Calculated properties

monoclinic As3PTe6 (#8) was studied in vdW-DF3-opt1, where its mixing energy relative to As2Te3 and P2Te3 in the R-3m structure equals 3.026 meV/atom.